crystal  system  functional  remark  result
RuO4 on OH/H-terminated Ge(100)-(2×1), one of each per dimer, with the OH groups all on one side of the dimer row  coverage 0.78 × 10¹⁴ cm⁻², molecular state  HSE06-D3//r2SCAN+rVV10  not checked against measurements; the gap nearly closes, so it's sensitive to the cell and method; at best metastable, as a reacted form is lower in r2SCAN+rVV10  adsorption energy E_ads (negative = exothermic) -0.70 eV
H2O adsorbed on Ru(0001) precovered with 2.5 acac per nm²  1.59 nm² cell, acac: acetylacetonate  r2SCAN+rVV10//rev-vdW-DF2  the same calculation in rev-vdW-DF2 missed its lab check on clean surfaces  E_ads (negative if bound) -1.55 eV
F2 adsorbed on fluorinated rutile TiO2(110), with 5.2 terminal F and 5.2 bridging F per nm²  coverage 0.87 per nm², intact  ωB97M-V//r2SCAN+rVV10  not checked against measurements; depends on the slab's thickness; the surface is metastable, as it has a lower form; at best metastable, as a reacted form is lower in r2SCAN+rVV10  adsorption energy E_ads (negative = exothermic) -0.12 eV
HI(ads) on Ir(111) (1.9 CH3C5H4/nm² preadsorbed)  1.61 nm² of surface per periodic cell  RPBE//rev-vdW-DF2  the same calculation in rev-vdW-DF2 missed its lab check on clean surfaces  E_ads (negative if bound) 0.37 eV